First-principles data

Formula & Symmetry & Method & Remark & Highest zone-center phonon [cm-1] \\
\hline
Ag3NbSeTe3 & R3m & PBEsol & without LO-TO splitting & 279 \\
Ta$_{6}$MoW$_{4}$Rh & Imm2 & SevenNet-l3i5 (machine-learned potential) & without LO-TO splitting & 188 \\
Ba$_{2}$SrMoO$_{6}$ & Fm$\bar{3}$m & r2SCAN & without LO-TO splitting & 821 \\
V$_{3}$Nb$_{7}$ & C2/m & SevenNet-l3i5 (machine-learned potential) & without LO-TO splitting & 221 \\
EuMnAlIn$_{2}$ & P4/mmm & PBEsol & without LO-TO splitting & 455 \\
MgCu2-type PuNi$_{2}$ & - & MACE-MPA-0 (machine-learned potential) & without LO-TO splitting & 251 \\
K$_{2}$CdSiS$_{4}$ & I$\bar{4}$2m & r2SCAN & without LO-TO splitting & 519 \\
MoIr$_{2}$Co & Ama2 & PET-OMat-S (machine-learned potential) & without LO-TO splitting & 223 \\
CeYNi$_{2}$Bi$_{2}$ & P$\bar{4}$m2 & PET-OMat-S (machine-learned potential) & without LO-TO splitting & 163 \\
Ta$_{2}$NbN$_{3}$ & P$\bar{6}$ & PET-OMat-S (machine-learned potential) & without LO-TO splitting & 651 \\
Cs$_{5}$LiSbAs & R3m & PET-OMat-S (machine-learned potential) & without LO-TO splitting & 426 \\
AtIBr$_{2}$ & Cmc2$_{1}$ & rVV10 & without LO-TO splitting & 146 \\
Zr$_{2}$VCr$_{2}$N$_{5}$ & R3m & SevenNet-l3i5 (machine-learned potential) & without LO-TO splitting & 671 \\
PtBiSe & Pmn2$_{1}$ & PBEsol & without LO-TO splitting & 191 \\
FeAlGe & Pnma & PBEsol & without LO-TO splitting & 422 \\
C$_{3}$H$_{3}$IN$_{2}$O$_{3}$ & P2$_{1}$/m & r2SCAN+D3(BJ) & without LO-TO splitting & 3193 \\